Calculations on an O atom (bonded to 3 In; 3.68 Å from the defect) at interstitial H (charge +1; as a hydroxyl; nearest metals Zn at 2.4 Å, Zn at 2.5 Å, In at 2.6 Å, Ga at 2.6 Å and Ga at 2.8 Å) in amorphous oxide with a metal composition of In:Ga:Zn = 4:1:1 with HSE06 on r²SCAN geometries (remark: such values missed their lab check; a learned potential made the glass) yield a ¹⁷O NMR quadrupolar coupling parameter C_Q of 6.29 MHz.
With r²SCAN molecular dynamics, we obtain for the Si primary knock-on atom (PKA) in Si$_{2}$N$_{2}$O (sinoite structure, axes c < b < a, bonded to 3 N and 1 O, 200-atom cell at 0 K, kicked about 3° off [010], 31° from pointing at a bonded neighbour, on a line that passes 0.9 Å from the N atom 1.5 Å ahead, one trajectory after a recoil of 51.4 eV) an excess potential energy over the defect-free crystal at t = 36.39 fs of 31.10 eV, an excess potential energy over the defect-free crystal at t = 55.87 fs of 35.07 eV, an excess potential energy over the defect-free crystal at t = 83.44 fs of 38.60 eV, an excess potential energy over the defect-free crystal at t = 124.99 fs of 34.04 eV, an excess potential energy over the defect-free crystal at t = 186.59 fs of 28.25 eV and an excess potential energy over the defect-free crystal at t = 275.96 fs of 26.43 eV.
Calculations on interstitial Ca in amorphous La$_{2}$O$_{3}$ (Fermi level at mid-gap) with PBEsol on r²SCAN geometries (remark: not checked against measurements; a learned potential made the glass) yield a lowest-energy charge state of 2 e.
With r²SCAN on r²SCAN+rVV10 geometries, we obtain for an N atom (in C12H31MoN4, which has no bond to the surface; bonded to C and Mo; one of 2 alike) of reacted Mo(NtBu)2(NMe2)2 (turned into C12H31MoN4 (with H from the slab, with no bond to the surface)) on Ru(0001), with a full layer of H in fcc hollows (coverage 0.63 per nm²) (remark: other products may be lower; a charge-transfer final state, so the main line may lie higher) a final-state partial charge on N from Bader analysis, including the charge of the core hole of -1.14 e and a number of electrons gained by the adsorbate on core-hole formation from Bader analysis, which overestimates the charge transfer of 0.83.
With HSE06 on r²SCAN geometries, we obtain for 4H-SiC (P63mc) with V on 1.56% of the Si sites (7.6×10²⁰ cm⁻³) (periodic array of neutral dopants, site beside 4 C (quasi-cubic), at the undoped r2SCAN lattice, site symmetry m, no spin-orbit coupling) (remark: not checked against measurements; another form is close in energy, and other methods may prefer it; one dopant per cell can't show mixed charge states) a number of free carriers per dopant atom in the host bands of 0.00.
With binary-encounter-Bethe (BEB) theory on G0W0 levels//ωB97X-D3(BJ), we obtain for gaseous SeCl2 (name: selenium dichloride) (remark: not checked against measurements) a total cross section for ionization by electron impact at 10 eV of 0.121 Å², a total cross section for ionization by electron impact at 12 eV of 0.515 Å², a total cross section for ionization by electron impact at 15 eV of 1.96 Å², a total cross section for ionization by electron impact at 20 eV of 4.75 Å², a total cross section for ionization by electron impact at 30 eV of 8.25 Å² and a total cross section for ionization by electron impact at 50 eV of 10.8 Å².
Calculations on a surface Al atom (bonded to 6 Ru and 3 Al, and to Ru of the adsorbate; 0.2 Å below the adsorbate-free surface's top heavy atom; one of 2 alike) beside intact adsorbed (benzene)(1,3-cyclohexadiene)ruthenium on bare RuAl(110) (coverage 1.00 per nm²) with r²SCAN+rVV10 (remark: partly dissociated, with a bond stretched by over 18%; at best metastable, as a reacted form is lower) yield a shortest Al–Ru bond of 2.43 Å, a largest bond length d(Al–Ru) of 2.61 Å, a smallest bond length d(Al–Al) of 2.78 Å, a longest Al–Al bond of 2.95 Å and a d(Al–Ru_ads) of 2.58 Å.
With DD-PBE0, we obtain for interstitial oxygen in amorphous indium gallium zinc oxide (In:Ga:Zn = 2:1:2) (at a site where it rests at charge 0 as a peroxide ion, with O bonded to Ga at 1.97 Å, In at 2.24 Å, and O bonded to Zn at 1.98 Å, Zn at 2.00 Å, Zn at 2.43 Å, Fermi level at the conduction band minimum, against ½O2) (remark: a learned potential made the glass; not checked against measurements, and a related check on crystals missed; a single hole may be bound too weakly; one site in one model; includes a lasting rearrangement of the glass) a formation energy in charge state -1 of 0.04 eV.
With r²SCAN+rVV10 with HSE06 band edges, we obtain for Ru on Ge's site in cristobalite-like GeSe2 in I-42d (remark: less sure for a partly filled d or f shell; a lower state may be missing) a charge-state transition level (0/-) referenced to the VBM of 1.51 eV and a charge-state transition level (0/-) under the CBM of 0.86 eV.
With r²SCAN+rVV10//rev-vdW-DF2, we obtain for IrF6 adsorbed on Si-terminated IrSi(011) (axes b < a < c) precovered with 5.1 F per nm² (1.57 nm² cell) (remark: the same calculation in rev-vdW-DF2 missed its lab check on clean surfaces; an adsorbed state may be short-lived; it may split as it lands) an adsorption energy difference from the bare surface (positive if weaker) of 3.28 eV.
With RPBE//rev-vdW-DF2, we obtain for the reaction Rh(PF3)* → Rh* + PF3* on Si-terminated MnP-type RhSi(011) (axes b < a < c) precovered with 15.2 Si per nm² (1.58 nm² cell) (remark: the surface itself rearranges; only an estimate, as no saddle converged) a forward barrier E$_{a}$,fwd, referenced to the adsorbed reactant of 1.61 eV and a reverse activation barrier from the separately adsorbed products of 0.24 eV.
Calculations on an O atom (bonded to 1 Ga and 2 Zn; 2.96 Å from the defect) at interstitial H (charge -1; as H on metal; nearest metals Zn at 1.6 Å, Zn at 1.7 Å, Ga at 2.7 Å, Zn at 3.0 Å and Ga at 3.5 Å) in amorphous Ga-Zn oxide (Ga:Zn = 1:2) with LAK on r²SCAN geometries (remark: such values missed their lab check; a learned potential made the glass; usually not the lowest form at this charge; includes a lasting rearrangement of the glass) yield a ¹⁷O NMR quadrupolar coupling parameter C_Q of 4.51 MHz.
With r²SCAN with HSE06 band edges + a hydrogenic model with r²SCAN's band mass, we obtain for an interstitial Ag atom in zinc-blende CdS in F-43m (remark: a lower state may be missing; less sure for a partly filled d or f shell) a charge-state transition level (+/0) referenced to the VBM of 2.08 eV and a charge-state transition level (+/0) under the CBM of 0.03 eV.
Calculations on an Y-on-Hf substitution adjacent to the O vacancy in zircon-type HfSiO$_{4}$ (charge -1, atom: Hf with 7 O at 2.09 to 2.26 Å, 2.3 Å from the defect) with r2SCAN yield a Hf Bader charge q (ground state) of 2.64 e and a defect-induced change in the Bader charge on hafnium of -0.10 e.
Calculations on a surface Mg atom (bonded to 5 O, and to C of the adsorbate; 0.2 Å above the adsorbate-free surface's top heavy atom) beside intact adsorbed hexafluorobutadiene on pristine MgO(100) (coverage 0.71 per nm²) with r²SCAN on r²SCAN+rVV10 geometries (remark: at best metastable, as a reacted form is lower) yield a ground-state QTAIM charge of Mg of 1.67 e and a final-state partial charge on Mg from Bader analysis, including the charge of the core hole of 2.21 e.
Calculations on the band of the rock of CH3 bonded to C (mixed with the bend of CH bonded to two C and Ru; 2 modes per cell) at the reacting site after the step Ru(EtCp)2 → C14H17Ru* + H* (Ru(EtCp)2 dissociates at a C-H bond of an ethyl's CH3) on bare Ir(111) (1.0 nm² cell) with r²SCAN+rVV10 (remark: not checked against measurements; the product may have lower forms) yield an out-of-plane IR intensity per cell of 0.4 km/mol.